DFT results

When the ligand transfer F* + SOCl2 → Cl* + SOFCl, which hands Cl to a top Hf atom (originally bonded to 6 F) on HfF4(100) (1.52 nm² cell) is calculated with r2SCAN+rVV10, the length of the newly formed Cl-Hf bond in the product is 2.30 Å.